First-principles data

trigonal ZrTi3C2S2 (P3m1), neutral C on the S site (next to 6 Ti), 32 atoms per supercell by DFT-LDA => density of states within about 0.4 eV of the Fermi level 0.329 states/eV per atom